First-principles data

In2O3 in the amorphous state, O atom (bonded to 3 In; 3.48 Å from the defect) at interstitial H (charge +1; as a hydroxyl; nearest metals In at 2.7 Å, In at 2.7 Å, In at 2.8 Å, In at 3.1 Å and In at 3.3 Å) | HSE06 on r2SCAN geometries (remark: such values missed their lab check; a learned potential made the glass; includes a lasting rearrangement of the glass) | electric quadrupole coupling constant C_Q of the O-17 nucleus 4.04 MHz
InGaZnO4 in the amorphous state, O atom (bonded to 2 In and 1 Ga; 2.59 Å from the defect) at interstitial H (charge -1; as a hydroxyl; nearest metals Zn at 2.4 Å, Ga at 2.6 Å, In at 2.6 Å, In at 2.9 Å and Zn at 3.2 Å) | r2SCAN meta-GGA (remark: such values missed their lab check; a learned potential made the glass; it may ionize in a larger cell; metals trap two of the electrons, and in HSE06 such forms are almost never as stable as charge +1; includes a lasting rearrangement of the glass) | electric quadrupole coupling constant C_Q of the O-17 nucleus 2.72 MHz | asymmetry η_Q of the quadrupole coupling tensor 0.79
amorphous multicomponent oxide with In, Ga and Zn cations in a mole ratio of 2:1:2, O atom (bonded to 1 In and 3 Zn; 3.32 Å from the defect) at an O vacancy (charge 0; the missing O was bonded to 1 In and 2 Ga; nearest metals Ga at 1.6 Å, Ga at 1.6 Å, In at 2.7 Å, Ga at 3.2 Å and Zn at 3.3 Å) | LAK on r2SCAN geometries (remark: such values missed their lab check; a learned potential made the glass) | electric quadrupole coupling constant C_Q of the O-17 nucleus -3.65 MHz
amorphous multicomponent oxide with In, Ga and Zn cations in a mole ratio of 2:2:1, O atom (bonded to 2 Ga and 1 Zn at 1.80 to 1.96 Å), defect-free, quenched sample 8 | HSE06 on r2SCAN geometries (remark: such values missed their lab check; a learned potential made the glass) | electric quadrupole coupling constant C_Q of the O-17 nucleus 5.78 MHz
Ga2O3 in the amorphous state, O atom (bonded to 4 Ga; 3.18 Å from the defect) at an O vacancy (charge +2; the missing O was bonded to 2 Ga; nearest metals Ga at 2.4 Å, Ga at 2.7 Å, Ga at 3.0 Å, Ga at 3.3 Å and Ga at 3.5 Å) | LAK on r2SCAN geometries (remark: such values missed their lab check; a learned potential made the glass) | electric quadrupole coupling constant C_Q of the O-17 nucleus -3.18 MHz
amorphous multicomponent oxide with In, Ga and Zn cations in a mole ratio of 4:2:3, O atom (bonded to 1 In, 2 Ga and 1 Zn at 1.90 to 2.28 Å), defect-free, quenched sample 1 | r2SCAN with semicore states (remark: such values missed their lab check; a learned potential made the glass) | electric quadrupole coupling constant C_Q of the O-17 nucleus 1.93 MHz
amorphous multicomponent oxide with In, Ga and Zn cations in a mole ratio of 1:3:2, O atom (bonded to 1 Ga and 3 Zn; 2.94 Å from the defect) at interstitial H (charge -1; as H on metal; nearest metals Zn at 1.7 Å, Zn at 1.7 Å, Zn at 2.4 Å, Zn at 3.1 Å and In at 3.1 Å) | HSE06 on r2SCAN geometries (remark: such values missed their lab check; a learned potential made the glass; usually not the lowest form at this charge; the sign means little, as η is near 1) | electric quadrupole coupling constant C_Q of the O-17 nucleus -3.70 MHz
amorphous multicomponent oxide with In, Ga and Zn cations in a mole ratio of 4:1:1, O atom (bonded to 2 In and 2 Zn at 1.96 to 2.31 Å), defect-free, quenched sample 4 | HSE06 on r2SCAN geometries (remark: such values missed their lab check; a learned potential made the glass) | electric quadrupole coupling constant C_Q of the O-17 nucleus 1.09 MHz
amorphous In-Ga-Zn oxide (In:Ga:Zn = 1:3:6), O atom (bonded to 2 In and 2 Zn at 2.01 to 2.23 Å), defect-free, quenched sample 1 | r2SCAN meta-GGA (remark: such values missed their lab check; a learned potential made the glass) | electric quadrupole coupling constant C_Q of the O-17 nucleus 3.23 MHz | asymmetry η_Q of the quadrupole coupling tensor 0.23
amorphous multicomponent oxide with In, Ga and Zn cations in a mole ratio of 1:1:2, O atom (bonded to 2 In and 1 Ga; 3.43 Å from the defect) at an O vacancy holding one H (charge -1; as H on metal; the missing O was bonded to 1 In and 2 Zn; nearest metals Zn at 1.6 Å, Zn at 1.9 Å, In at 2.0 Å, Zn at 3.0 Å and Zn at 3.1 Å) | r2SCAN meta-GGA (remark: such values missed their lab check; a learned potential made the glass; it may ionize in a larger cell; metals trap two of the electrons, and in HSE06 such forms are almost never as stable as charge +1) | electric quadrupole coupling constant C_Q of the O-17 nucleus 4.46 MHz | asymmetry η_Q of the quadrupole coupling tensor 0.42
amorphous In-Ga mixed oxide with a molar In-to-Ga ratio of 3:1, O atom (bonded to 3 In; 2.33 Å from the defect) at interstitial H (charge +1; as a hydroxyl; nearest metals In at 2.4 Å, Ga at 2.7 Å, In at 2.7 Å, In at 2.8 Å and In at 2.9 Å) | HSE06 on r2SCAN geometries (remark: such values missed their lab check; a learned potential made the glass) | electric quadrupole coupling constant C_Q of the O-17 nucleus 4.88 MHz
amorphous multicomponent oxide with In, Ga and Zn cations in a mole ratio of 1:2:1, O atom (bonded to 1 In, 1 Ga and 1 Zn at 1.83 to 2.05 Å), defect-free, quenched sample 2 | LAK on r2SCAN geometries (remark: such values missed their lab check; a learned potential made the glass) | electric quadrupole coupling constant C_Q of the O-17 nucleus 3.93 MHz